First-principles data

compound, symmetry, case, functional, remark, result
Ti2HgBr4, C2/m, "(010) surface, 6.9 Å film", r2SCAN, -, electron affinity 4.0 eV
Y2HfO5, Cmcm, "(001) surface, 16.1 Å film", PBEsol, -, electron affinity 1.2 eV
ordered CdS0.5Se0.5, P-1, "P substituting for S (P(S)) (site 1 of 2), 1 in 9", PBEsol, -, lattice constant a 3.894 Å; lattice constant b 7.826 Å; lattice constant c 8.742 Å; mean distance from the doped site to its 6 nearest neighbours 2.685 Å; change in volume per atom 0.244 %
SiTe3Y, P-31m, "isolated sheet, 1 layer", optB88-vdW, -, hole mass (harmonic mean over directions) 0.253 m_e
BPSi2, I-42d, "(110) facet, 15.8 Å film", LDA, doubtful: it includes the strain energy of another functional's geometry, surface energy 1.9 J/m²
AgCuHf2, P4mm, "Zn substituting for Ag (Zn(Ag)), 1 in 8", HSE06, -, substitution energy -0.1 eV
VWRu6, P-6m2, "neutral Ru vacancy (site 1 of 2), 24-atom cell", r2SCAN, -, mean outward shift of the defect site's first shell of neighbours -0.009 Å; largest shift of a host atom 0.210 Å
LiRh4Sn7, P1, middle pair, r2SCAN, -, density of states within about 0.4 eV of the Fermi level 0.422 states/eV per atom
Co2Cu3Pt2, C2/m, "(001) facet, 11.9 Å film", PET-OMat-S (machine-learned potential), -, surface energy 2.0 J/m²
ordered LaIr2Sn1.5Ge0.5, P-4m2, -, HLE17, -, density of states within about 0.4 eV of the Fermi level 0.929 states/eV per atom
Ti2Pd2GaBi, I-42d, "(110) surface, 6.5 Å film", PBEsol, -, work function 4.2 eV
SnTe3, P4/mmm, "As substituting for Sn (As(Sn)), 1 in 8", WC, -, density of states within about 0.4 eV of the Fermi level 0.462 states/eV per atom